Computed values

We ran HLE16 on CaSiTeO6 [P-6c2, #188] (+4.5% uniaxial strain along [0001], other dimensions held) and found that its average high-frequency dielectric constant is 2.995, its long-wavelength index of refraction (isotropic average) is 1.731 and its birefringence Δn (n_e − n_o) is -0.181. We ran GGA-PBEsol on Ti4N [Pm-3m, #221] and found that its average DOS within approximately ±0.2 eV of the Fermi level is 0.974 states/eV per atom, its shear modulus (VRH average) is 89.61 GPa, its Hill-averaged Young's modulus is 228.7 GPa, its elastic stiffness coefficient c11 is 279.7 GPa, its elastic stiffness coefficient c12 is 115.2 GPa and its elastic stiffness coefficient c44 is 94.87 GPa. We ran GGA-PBEsol on Sr3GeO4 [Amm2] and found that its E_form is -2.5 eV/atom. When NaHS [I4/m, #87] (+2.4% biaxial strain in the (001) plane) is calculated with GW (G₀W₀@r2SCAN), the computed bandgap is 5.0 eV. When Ba2SH2 [P-3m1, #164] (at 6 GPa) is calculated with DD-r2SCANH, the computed bandgap is 3.8 eV. When La4Ag3Zn [P4/mmm, #123] is calculated with vdW-DF3-opt2, the average DOS within approximately ±0.2 eV of the Fermi level is 1.038 states/eV per atom. We ran PET-OMat-S (machine-learned potential) on W2V4C5Si [P3m1, #156] and found that its shear modulus (VRH average) is 151.1 GPa, its Hill-averaged Young's modulus is 384.6 GPa, its elastic stiffness coefficient c11 is 470.4 GPa, its elastic stiffness coefficient c12 is 174.3 GPa, its elastic stiffness coefficient c13 is 166.0 GPa and its elastic stiffness coefficient c33 is 592.0 GPa. We ran r²SCAN on KAgC2 [P4/mmm, #123] (-2.25% biaxial strain in the (110) plane) and found that its V/N is 23 Å³/atom. When YTiZr [P3m1, #156] (on the lattice of YScZr) is calculated with HSE, the computed bandgap is 0.0 eV. We ran HSE12s on Sr2RuAlO6 [Fm-3m] (remark: not the ground state) and found that its computed bandgap is 2.4 eV. We ran HSE06+D3(BJ) on Eu2CuZn [R3m] and found that its lowest optical phonon frequency at Γ (imaginary shown as negative) is 50.19 cm⁻¹. We ran r2SCAN+D3(BJ)-ATM on Na2SrBr4 [C2/m, #12] and found that its average high-frequency dielectric constant is 2.731 and its long-wavelength index of refraction (isotropic average) is 1.653.